Crystal  Space group  System  Method  Structural energy difference relative to the Ccce form [meV atom⁻¹]
AuPb4  Ccce  Aea2 (Aba2) before optimization  SevenNet-l3i5 (machine-learned potential)  0.000